Crystal	Space group	System	Method	Remark	Formation energy [eV]
KIn2ClBr2	I4/mmm	point defect V_K[0], relative to the pure elements, supercell of 30 atoms	vdW-DF	doubtful: it includes the strain energy of another functional's geometry	3.33
ordered In0.5Ga0.5As0.875Sb0.125	Pm	point defect V_In[0] (site 4 of 4), relative to the pure elements, supercell of 32 atoms	PET-OMat-S (machine-learned potential)	-	2.85